Computed values

* amorphous SiO2 with a surface OH density of 4.1 nm⁻², band of the Si-O stretch of OH bonded to Hf and Si (one mode per cell) at the reacting site before the step O-H* + O-HfBr3* → (O)2HfBr2* + HBr (earlier: HfBr4 binds at O-H and loses Br as HBr), supercell cross-section 1.5 nm²: r2SCAN+rVV10 (remark: such values missed their lab check in r2SCAN+rVV10; one small patch, and a learned potential made the glass) vibrational frequency in the harmonic approximation 844 cm⁻¹
* reaction Ru(cod)(CO)3* → Ru(CO)3* + cod* on Ru(0001) precovered with 7.5 NH per nm², 1.59 nm² cell, cod: 1,5-cyclooctadiene: harmonic transition-state theory on optB88-vdW//rev-vdW-DF2 (remark: the same calculation in rev-vdW-DF2 missed its lab check on clean surfaces' barriers; the layer has a lower arrangement that the search missed; only an estimate, as no saddle converged; may be too fast, as any rise to the separated fragments isn't counted) log10 of the probability of reaction per impinging gas molecule at 300 °C, provided the layer does not block it 0.0
* otherwise clean InP(111)A with the 2×2 reconstruction, reaction AsH2C(CH3)3(g) + CH3* → AsHC(CH3)3* + CH4(g) (exchange with a surface group; the molecule's H atom bonds to the surface group's C atom, and the rest of the molecule stays on the surface) at a surface In atom, neighbouring P capped by H, 1.80 nm² simulation cell: r2SCAN+rVV10 (remark: not checked against measurements) ΔE‡ (from the adsorbed state) 0.90 eV, TS energy vs. separated reactants 0.06 eV, ΔE‡_rev (adsorbed products) 1.51 eV
* non-crystalline In-Ga oxide of metal composition In:Ga = 1:2, O atom (neighbours Ga at 1.85 Å (which has 4 O), Ga at 1.87 Å (4 O), Ga at 2.01 Å (5 O); 1.96 Å from the defect) at an O vacancy with one H 3.4 Å away (charge +1; as H on metal; the missing O was bonded to 1 In and 3 Ga; the metals nearest to the vacant site are Ga at 1.8 Å, Ga at 2.0 Å, Ga at 2.2 Å, In at 2.7 Å and Ga at 3.3 Å): LAK on r2SCAN geometries (remark: such values missed their lab check; a learned potential made the glass) electric quadrupole coupling constant C_Q of the O-17 nucleus 5.93 MHz, η (EFG) 0.21
* amorphous oxide with a metal composition of In:Ga:Zn = 10:1:1, In atom (bonded to 5 O at 2.07 to 2.22 Å), pristine structure from quench run 5: r²SCAN (remark: such values missed their lab check, which had only other elements; a learned potential made the glass) ¹¹⁵In NMR quadrupolar coupling parameter C_Q 171 MHz, η (EFG) 0.74
* rhombohedral AlLaO3, silicon atom occupying an aluminum lattice site paired with hydrogen at an interstitial site, lowest-energy configuration for each charge state: r²SCAN (remark: rough, as the host's stress is far from linear; not checked against measurements) V_rel (q = 0) 3.4 Å³, dE_f/dε for biaxial strain in the (001) plane, tension positive, q = 0 -105 meV/%, strain sensitivity of the defect formation energy under [100] uniaxial tensile stress, signed minimum over orientations (q = 0) -216 meV/%, rate of change of the formation energy with uniaxial-stress tensile strain along [100], q = 0, highest value over orientations 99 meV/%
* single Ta atom adsorbed on Pt(111) at a biaxial strain of −1.5%: r2SCAN+rVV10 (remark: this method missed its lab check on metal adatoms; the program warned about an electronic state) atomic adsorption energy with respect to the isolated atom (negative means binding) -8.076 eV
* HfSiO4 in I41/amd, Fe on Hf's site, net spin 7 μB at charge +1 and 6 μB at charge 0, in a metastable form at charge +1: HSE06 (remark: the spin is unsure; such energies were too low in their lab check) vertical emission energy for recombination of a conduction band electron with the defect in charge state +1 5.80 eV, vertical hole photoionization energy of the defect in charge state +1 1.44 eV
* orthorhombic perovskite ZrPbO3 in Pbam, phosphorus at an interstitial site: r2SCAN with HSE06 band edges (remark: a lower state may be missing; an unsure finite-size correction; the host's gap is unsure) (+5/+3) level relative to the valence band maximum 2.00 eV, (+5/+3) level's depth below the conduction band minimum 1.85 eV
* electron-induced fragmentation of AsH2(hmds) vapor into AsH2 + hmds⁺ (rearranged) + 2 e⁻, hmds: bis(trimethylsilyl)amido: ωB97M-V//ωB97X-D3(BJ) (remark: not checked against measurements) Eth (thermochemical, 0 K) 8.47 eV
* non-crystalline In-Ga oxide of metal composition In:Ga = 2:1, In atom (bonded to 5 O; 2.54 Å from the defect) at interstitial H (charge -1; as a hydroxyl; nearest metals In at 2.5 Å, In at 2.6 Å, In at 2.7 Å, Ga at 2.8 Å and Ga at 3.1 Å): r²SCAN (remark: such values missed their lab check, which had only other elements; a learned potential made the glass; metals trap two of the electrons, and in HSE06 such forms are almost never as stable as charge +1; includes a lasting rearrangement of the glass) ¹¹⁵In NMR quadrupolar coupling parameter C_Q -256 MHz, η (EFG) 0.16
* the reaction N2H4* + F* → NH2NH* + HF* on Ir(211) precovered with 12.8 F per nm², 1.09 nm² cell: harmonic transition-state theory on rev-vdW-DF2 (remark: this method missed its lab check on clean surfaces' barriers; the layer rearranges into a higher form than its reference, and a lower one may exist; an adsorbed state may be short-lived) log10 of the reverse reaction rate per site in s⁻¹ at unit coverages and 300 °C 6.0
* monoclinic ZrO2, lanthanum atom occupying a zirconium lattice site paired with a silicon atom occupying a zirconium lattice site, charge -1, C1 symmetry, local vibrational mode: the 2nd highest of 3, mainly a stretch of O-Si: r²SCAN (remark: its lab check passed, but had no case like this) ²⁸Si→³⁰Si isotope shift of the harmonic frequency for the defect's Si atom -8.6 cm⁻¹, harmonic isotopic shift on replacing ¹⁶O with ¹⁸O at a site 1.65 Å from the defect's Si -19.1 cm⁻¹
* non-crystalline MgAl2O4, one triplet O2 molecule: r2SCAN+rVV10 (remark: not checked against measurements; a learned potential made the glass; the search can miss sites where the gas takes an electron or reacts; in some cells the gas is partly an ion, which semilocal DFT favours) solution energy at the most stable site (relative to the free gas, negative if bound, median of 5 cells) 0.63 eV, solution energy E_sol including ZPE at the lowest-energy site (vs. the free gas, negative = bound, median of 5 cells) 0.67 eV
* the transition state of the gas-phase ligand exchange ReF6 + SiH(CH3)3 → ReHF5 + SiF(CH3)3, doublet path: ωB97X-D3(BJ) distance between the Si and F atoms of the bond being made 2.18 Å, Si–F Mayer bond order (forming bond) 0.26
* H-covered AlN(0001)-(2×2) surface with N adatoms, reaction GeH4(g) + H* → GeH3* + H2(g) (exchange with a surface group; the molecule's H atom bonds to the surface group's H atom, and the rest of the molecule stays on the surface) at a surface N adatom, periodic surface cell, 1.00 nm²: HSE06-D3(BJ)//r2SCAN+rVV10 (remark: not checked against measurements) E_ads before reaction (negative = bound) -0.35 eV
* Zn vacancy with added 2 H near the interface of amorphous Al2O3 on ZnO(11-20), depth in ZnO = 2.3 Å, relative to interface 1: r²SCAN (remark: one site in one model; this method missed its lab check) O-H bond length, charge state 0 0.974 Å, ν̃_harm(O-H), charge state 0 3626 cm⁻¹, anharmonic ν̃(O–H) stretch, charge state 0 3438 cm⁻¹, harmonic O-D stretch wavenumber at charge state 0 2640 cm⁻¹, O-D local vibrational mode (LVM) frequency with anharmonic correction, charge state 0 2540 cm⁻¹
* breaking of the Hf–O bond of cluster Hf(OH)3–OZr(OH)3 (model of doped or mixed HfO2) by H2O2 in water without cleaving the O–O bond of H2O2, with 3 extra explicit water molecules and 1 M etchant, route where the new group first attaches to the metal: r2SCAN-D4/SMD//B3LYP-D4 (remark: this method missed its lab check; in ωB97M-V/SMD it lies below a neighboring minimum, so is no barrier from that side; includes the metal's uptake of water; the metal may hold too few waters; forms with a further bridge, which can be much lower, were left out) Gibbs energy ΔG of transition state 3 (hydrogen transfer step) with respect to infinitely separated reactants at 25 °C -119.2 kJ mol⁻¹
* scission of surface-bound CH2CCCCH into surface-bound CH2CCC and CH on the Co/Si termination of CoSi2(110): harmonic transition-state theory on RPBE//rev-vdW-DF2 (remark: the surface itself rearranges) log10 k_fwd (s⁻¹) at 200 °C 1.7, log10 k_fwd (s⁻¹) at 300 °C 3.8, log10 k_fwd (s⁻¹) at 400 °C 5.3, log10 of the reverse reaction rate per site in s⁻¹ at unit coverages and 300 °C 3.8
* 3C-SiC in F-43m, C on Si's site next to O on C's site, 3C polytype, charge +2, C3v symmetry, local vibrational mode: the only one, 2-fold degenerate: r²SCAN (remark: may lie within the host's longitudinal optical band) vibrational frequency in the harmonic approximation 1013 cm⁻¹, harmonic vibrational wavenumber after ¹²C → ¹³C isotopic substitution of the defect's C 993 cm⁻¹
* reaction Rh(cod)(Cp)* → Rh(cyclo[CCHCHCHCH])(cod)* + H* on Rh(111) precovered with 7.6 CO per nm², 1.57 nm² cell, cod: 1,5-cyclooctadiene: rev-vdW-DF2 dTS(C-H), breaking bond 1.66 Å, imaginary frequency of the transition state (magnitude, rigid slab) 671 cm⁻¹, q_ads(TS), net Bader charge 0.54 e, zero-point energy correction to the forward activation energy -0.16 eV
* ZnO, indium atom occupying a zinc lattice site paired with a nitrogen atom occupying an oxygen lattice site, charge +1, spin 1/2, about C1 symmetry, nucleus: O with 4 Zn at 1.96 to 2.05 Å, 3.19 Å from the atom with the most spin: HSE06 oxygen-17 hyperfine interaction tensor eigenvalue closest to zero 0.12 MHz, oxygen-17 hyperfine interaction tensor eigenvalue with the middle absolute value 0.15 MHz, principal component of A(¹⁷O) with the largest absolute value -23.2 MHz, A_iso^core(¹⁷O) 6.63 MHz
* interstitial H in a non-crystalline In-Hf-Zn mixed oxide (In:Hf:Zn = 3:1:2 by moles of metal), sample size 18 (sites that can act as electron traps), Fermi level at EC: HSE06 (remark: a learned potential made the glass; not checked against measurements) fraction of sites for which q = +1 is the stable charge state 100 %
* gas-phase ion-pair formation e⁻ + GeCl2(NHMe2) → GeCl2⁻ + HNMe2⁺ + e⁻: CCSD(T)//ωB97X-D3(BJ) (remark: not checked against measurements) Eth (thermochemical, 0 K) 8.06 eV
* hexagonal Re in P6_3/mmc, freestanding 1.05-nm-thick (10-11)-oriented thin film, 10-atomic-layer slab, Re-terminated on both sides with an unrelaxed first interlayer spacing of 0.35 Å: PBEsol on rescaled r2SCAN geometries (remark: this method missed its lab check on elements' work functions) electron work function 5.06 eV
* tetragonal MoSi2 in I4/mmm, brittle cleavage along a (001) sheet of B solutes occupying Si lattice sites, C11b-type structure, B coverage 2.44 nm⁻² (1 per 4 in-plane primitive cells), neutral supercell, cut across a 1.33 Å interplanar gap, both faces Si-terminated: r²SCAN traction at a rigid opening displacement of 0.25 Å 27.7 GPa, traction at a rigid opening displacement of 0.45 Å 34.7 GPa, traction at a rigid opening displacement of 0.57 Å 35.5 GPa, traction at a rigid opening displacement of 0.65 Å 35.2 GPa, traction at a rigid opening displacement of 0.9 Å 31.2 GPa, traction at a rigid opening displacement of 1.4 Å 18.7 GPa
* BN in F-43m, Mg on B's site next to Si on B's site, charge +1, spin 1/2, about Cs symmetry, nucleus: N with 3 B at 1.53 to 1.54 Å and 1 Mg at 1.84 Å, with the most spin: PBEsol on HSE06 geometries ¹⁴N isotropic hyperfine coupling constant 12.8 MHz, axial part b of the ¹⁴N hyperfine interaction (A∥ = a_iso + 2b) 15.4 MHz, CQ(¹⁴N) -0.80 MHz, spin-up minus spin-down electron count in the atom's Voronoi cell 0.276 electrons
* fluorine substituting for oxygen in amorphous InGaZnO4, at the oxygen site bound to gallium at 1.84 and 1.88 Å and to zinc at 2.03 Å before defect formation: HSE06 (relaxed in HSE06) (remark: a learned potential made the glass; not checked against measurements; one site in one model; includes a lasting rearrangement of the glass) Fermi level, counted upwards from the conduction band minimum, at which the ion takes two electrons and parts into a neutral O vacancy and a distant ion (charge +1) 0.37 eV
* orthorhombic ZrSi2 in Cmcm, indium atom occupying a silicon lattice site, energetically preferred site among the inequivalent ones: r²SCAN In Bader charge -0.12 e, magnetic moment on the In atom 0 Bohr magnetons, relaxation volume ΔV_rel 8.1 Å³, minimum In-Si distance 2.70 Å, minimum In-Zr distance 2.91 Å
* aqueous [Ga(C5H10NO2S)(H2O)4]²⁺, octahedral, singlet, ligand bound by 1 amine N and 1 carboxyl O; ligand, in any protonation state: L-methioninate: B3LYP-D4/C-PCM with no outer waters O–H bond length for the most positively charged H 0.975 Å, ZPVE 678.1 kJ mol⁻¹, number of atoms coordinated to Ga 6
* bare rutile TiO2(110), ordered monolayer of the amine C10H6F17N (R-NH2 → RNH2*, R = 1H,1H,2H,2H-perfluorodecyl): BEEF-vdW on rev-vdW-DF2 geometries (remark: this kind of calculation missed its lab check; sensitive to the slab's thickness) surface coverage that minimizes the energy per molecule (out of 2.09, 2.61 and 3.49) 2.61 molecules/nm²
* aqueous Ge–O bond hydrolysis in the SiGe oxide cluster model Ge(OH)3-OSiH3, etchant at 1 mol/L, no additional explicit waters, direct adduct-free path: LC-ωPBE-D3(BJ)/SMD//B3LYP-D4 (remark: this method missed its lab check; the change with temperature is unreliable) base-10 logarithm of the per-bond Eyring rate (s⁻¹) in neat water at 80 °C -4.3, base-10 logarithm of the per-bond Eyring rate (s⁻¹) in neat water at 160 °C -2.1